Simulation summary

Q: What does DFT (PBEsol) give for RuAlO₄ (space group P2₁/c)?
A: The a is 5.326 Å, the unit-cell edge length b is 4.443 Å, the length of lattice vector c is 5.345 Å, the volumetric mass density is 5.503 g cm⁻³, the mean nearest-neighbor separation is 1.901 Å and the lattice angle β of the conventional cell is 113.6 °.

Q: What does r2SCAN meta-GGA give for IrPt₅ (space group P4/mmm)?
A: The a is 2.775 Å, the length of lattice vector c is 11.77 Å, the volumetric mass density is 21.39 g cm⁻³, the mean nearest-neighbor separation is 2.749 Å and the average nearest-neighbor distance around Ir (CN = 12) is 2.740 Å.